DFT results

Ni at the Σ3 (111)[1-10] symmetric tilt grain boundary (coherent twin) in fcc Al (substituting for Al, 1.21 solute atoms per nm²) was studied in r2SCAN (remark: the solute's site lies off the boundary plane), where its shortest Ni-Al distance equals 2.75 Å and its expansion normal to the boundary, relative to the clean one equals -0.02 Å.